Al2Cu4HfCa (P-6m2, #187), Ti_Hf defect, sublattice concentration 1/4 by DFT (PBEsol) => electronic DOS in a window of about ±0.4 eV centered on the Fermi energy 0.456 states/eV per atom
NiTaP (Pnma, #62), V_Ta^0 defect, 24 atoms/cell by DFT (r2SCAN) => electronic DOS in a window of about ±0.4 eV centered on the Fermi energy 0.443 states/eV per atom
AuCo2Si4 (R-3m, #166) by hybrid DFT (HSE06) => electronic DOS in a window of about ±0.4 eV centered on the Fermi energy 0.310 states/eV per atom
VTiW2O8 (Pmm2, #25) by DFT (PBEsol) => electronic DOS in a window of about ±0.4 eV centered on the Fermi energy 0.538 states/eV per atom, spin polarization around the Fermi energy 2.38 %, maximum local spin moment 1.318 μB
Fe3Ni4Al (C2/m), Ge substituting for Al, 1 in 4 by DFT (PBEsol) => electronic DOS in a window of about ±0.4 eV centered on the Fermi energy 0.845 states/eV per atom, spin polarization around the Fermi energy -42.24 %, cell spin magnetic moment 36.02 μB, maximum local spin moment 2.525 μB
CaNi4Sb2 (P42/mnm), neutral Ni vacancy, 28-atom cell by DFT (r2SCAN) => electronic DOS in a window of about ±0.4 eV centered on the Fermi energy 0.850 states/eV per atom
AuMg7 (Fm-3m, #225) by vdW-DF-cx (remark: doubtful) => electronic DOS in a window of about ±0.4 eV centered on the Fermi energy 0.485 states/eV per atom
Pt5SrSb (P-1, #2) by DFT-LDA => electronic DOS in a window of about ±0.4 eV centered on the Fermi energy 0.644 states/eV per atom